DFT results

crystal, symmetry, system, method, Voronoi spin population of the atom [electrons]
monoclinic HfO2, P21/c, "Pd on Hf's site, charge -1, spin 1/2, about C1 symmetry, nucleus: Hf with 7 O at 1.99 to 2.30 Å, 3.92 Å from the atom with the most spin", DD-PBE0 on HSE06 geometries, 0.008